First-principles data

Within HSE06+D3(BJ), monoclinic ordered Hf₀.₅Ti₀.₅Se₁.₂₅Te₀.₇₅ in Pm, No. 6 (remark: doubtful: it includes the strain energy of another functional's geometry) is found to have a formation energy from the elements of -1.18 eV per atom.

Within PET-OMat-S (machine-learned potential), a Na substitutional on Nb in trigonal NbS in P3̄m1, No. 164 (1 out of 18) is found to have a substitution energy E_sub of -0.15 eV.

Na substituting for Rb in RbTlS in R3m (1 in 12) was studied in HSE06, where its theoretical width of the largest electronic gap close to E_F equals 2.107 eV and its theoretical HOMO-LUMO energy gap ΔE_HL equals 2.107 eV.

monoclinic ZnCd₂S₂Te (010) in Cm, No. 8 (4.1 Å slab) was studied in HSE06, where its IP equals 6.37 eV.

Within r²SCAN, orthorhombic YLa₃Si₄ in Amm2, No. 38 is found to have a bulk modulus B_0 of 72 GPa.

tetragonal MnTiSc₂Si₂ in P4̄m2, No. 115 was studied in PBEsol, where its density of states N(E) averaged over approximately E_F ± 0.4 eV equals 0.841 states/eV per atom, its spin polarization around the Fermi energy equals -4.47 % and its highest spin moment of any atom equals 1.375 μ_B.

Within HSE06, rhombohedral PdIr₂Cr (112̄0) in R3̄m, No. 166 (5.4 Å slab) (remark: doubtful: it includes the strain energy of another functional's geometry) is found to have a surface energy σ of 2.55 J/m2.

ScGaO3 in C2/c was studied in HSE06, where its theoretical smallest direct gap equals 5.415 eV.

Within vdW-DF2, orthorhombic SnGe₂Se₂Te in Cmc2₁, No. 36 is found to have an average electron effective mass of 0.30 m_0.

Within PET-OMat-S (machine-learned potential), tetragonal CuPtMg₄ in I422, No. 97 is found to have a Hill shear modulus of 27.20 GPa, an E_VRH of 71.63 GPa, a C11 of 90.41 GPa, a C12 of 70.62 GPa, a C13 of 35.97 GPa and a C33 of 120.5 GPa.

A neutral Pd vacancy (site 3 of 5) in VPd14Ga in P4/mmm (32-atom cell, from the pure elements) was studied in BEEF-vdW (remark: doubtful: it includes the strain energy of another functional's geometry), where its formation energy E_f equals 1.23 eV.

monoclinic Mo₂W₄C₃ (010) in Cm, No. 8 (18.0 Å slab) was studied in BEEF-vdW, where its density of states N(E) averaged over approximately E_F ± 0.2 eV equals 0.656 states/eV per atom.

Within r²SCAN, a Pb substitutional on Sn in trigonal Sn₂CoTa₆ in P31m, No. 157 (1 out of 6) is found to have a unit cell dimension a of 7.373 Å, a c of 3.451 Å, an average nearest-neighbor distance at the 9-coordinate dopant site of 2.898 Å and a relative variation of the volume per atom of 0.505 %.

Within r2SCAN+D3(BJ), a neutral H interstitial in rhombohedral CaB₂SnO₆ in R3̄, No. 148 (40 atoms/cell) is found to have a M_tot per cell of 1 μ_B.

Within r²SCAN, rhombohedral Zn₄La₃Mg (101̄0) in R3̄m, No. 166 (7.3 Å slab) is found to have a surface energy σ of 0.98 J/m2.

Neutral antisite Zr on the vanadium sublattice in monoclinic V₂Zr₃C₅ in C2/m, No. 12 (30 atoms/cell) was studied in r²SCAN, where its average outward displacement of the defect's nearest neighbors equals 0.096 Å and its largest displacement of a host atom equals 0.105 Å.

Within r²SCAN, a neutral Fe vacancy defect (site 4 of 4) in rhombohedral Fe₈TiSc₃ in R3m, No. 160 (36-atom supercell, elemental reference states) (remark: doubtful) is found to have a formation energy E_f of 2.77 eV.

Within r²SCAN, hexagonal Sn₂MnY₆ (101̄0) in P6̄2m, No. 189 (14.0 Å slab) is found to have a nearest-neighbor distance averaged over all atoms of 3.081 Å, a slab thickness between the outermost nuclei of 12.49 Å and a minimum nearest-neighbour distance of 2.971 Å.

orthorhombic GaY₃O in Cmcm, No. 63 was studied in r²SCAN, where its formation energy from the elements equals -1.60 eV per atom.

Within PBEsol, rhombohedral FeCr₃Mo₂ in R3̄m, No. 166 is found to have a density of states N(E) averaged over approximately E_F ± 0.4 eV of 1.355 states/eV per atom.

Within SevenNet-l3i5 (machine-learned potential), a neutral As vacancy defect (next to 2 Ni, 2 Pd and 3 Zr) in monoclinic Ni₃PdZr₃As₄ in Pm, No. 6 (33-atom supercell, elemental reference states) is found to have a formation energy E_f of 2.55 eV.

Within r²SCAN, monoclinic SnMg₄S₃Te₂ in Cm, No. 8 is found to have an atomic volume of 22.3 Å3/atom.

Within PET-OMat-S (machine-learned potential), tetragonal FeMn₃ (100) in I4/mmm, No. 139 (8.7 Å slab) is found to have a surface energy σ of 2.70 J/m2.

Within HSE06, rhombohedral ordered In₀.₂Ga₀.₈P (112̄0) in R3m, No. 160 (5.9 Å slab) is found to have an EA of 4.72 eV.

orthorhombic Sn₂Cu (001) in Pnma, No. 62 (17.6 Å slab) was studied in SG4, where its work function Φ equals 4.28 eV.

monoclinic GaAg₂Y₈ (100) in C2/m, No. 12 (8.4 Å slab) was studied in MACE-MPA-0 (machine-learned potential), where its surface energy σ equals 0.94 J/m2.

Within HSE06+D3, monoclinic Ca₂SOCl₂ in C2, No. 5 is found to have a theoretical electronic band gap of 3.49 eV.

Within BLYP, triclinic InSb₂Se in P1̄, No. 2 (remark: doubtful: it includes the strain energy of another functional's geometry) is found to have a formation energy from the elements of -0.14 eV per atom.

A neutral Ge interstitial in Ge2Si3 in I-4m2 (50-atom cell, Si-rich) was studied in r²SCAN, where its formation energy E_f equals 4.60 eV.

Within PBEsol, the (100) surface of IrO2 in P42/mnm (9.0 Å film) is found to have a nearest-neighbor distance averaged over all atoms of 1.946 Å, a slab thickness between the outermost nuclei of 8.671 Å and a minimum nearest-neighbour distance of 1.934 Å.

Within optB88-vdW, the (110) surface of HfZr5Ru4 in P4/mmm (6.9 Å film) (remark: doubtful: it includes the strain energy of another functional's geometry) is found to have a surface energy σ of 2.11 J/m2.

Within PBEsol, cubic BeSeO in P2₁3, No. 198 is found to have an average electron effective mass of 0.57 m_0.